Calculated properties

Within rVV10, PtTiS₄ in C2/m, monoclinic (on the lattice of ZrPtS4) (remark: doubtful: the gap is so narrow that the bands may be crossed or inverted) is found to have a calculated smallest direct gap of 0.462 eV.
AlIn₃NAs₃ in P3m1, trigonal was studied in DFT-PBEsol, where its volume equals 23.3 Å³ per atom.
Within r2SCAN+D3(BJ), In3GaSe2S2 in R3m (+1.6% biaxial strain in the (0001) plane) is found to have an energy relative to the unstrained cell of 3.983 meV/atom and a mean in-plane stress, positive in tension of 1.494 GPa.
Within SevenNet-0 (machine-learned potential), PdFeMn in P3m1, trigonal is found to have a shear modulus (Hill average) of 68.53 GPa, a Young's modulus (Hill average) of 184.0 GPa, an elastic constant C11 of 332.2 GPa, an elastic constant C12 of 170.4 GPa, an elastic constant C13 of 78.64 GPa and an elastic constant C33 of 430.2 GPa.
Mn2HgPb in P4/mmm was studied in DFT-r2SCAN (remark: not the ground state; doubtful: it includes the strain energy of another functional's geometry), where its formation energy equals 0.17 eV per atom.
Within PET-OMAD-S+D3(BJ) (machine-learned potential), ordered Hf₀.₅Zr₀.₅O₂ in Cmmm, orthorhombic (+2% uniaxial strain along [001]) is found to have an energy relative to the unstrained cell of 5.295 meV/atom and a uniaxial stress, positive in tension of 6.892 GPa.
PbMoS₄ in Cmmm, orthorhombic was studied in PET-OMAD-S (machine-learned potential), where its volume equals 23.0 Å³ per atom.
A sheet of HfSn2S5Se (-1.2% biaxial strain in its plane) was studied in PBE0@PBE, where its calculated smallest direct gap equals 2.672 eV.